DFT results

low-density amorphous InGaZnO$_4$ (4.75 g/cm³), O atom (neighbours Zn at 1.90 Å (which has 4 O), Zn at 1.95 Å (4 O), In at 2.08 Å (5 O), Zn at 2.15 Å (3 O); 3.63 Å from the defect) at an O vacancy holding one H (charge +1; as H on metal; the missing O was bonded to 2 In and 1 Ga; nearest metals Ga at 1.9 Å, In at 2.4 Å, In at 2.9 Å, Zn at 3.3 Å and Zn at 4.0 Å) | LAK ΔSCF on r2SCAN geometries (remark: not checked against measurements; a learned potential made the glass; without the cell's charged background, about 0.2 eV higher per unit of positive charge) | core-level O 1s binding-energy shift (relative to its element's mean in the defect-free film) -0.23 eV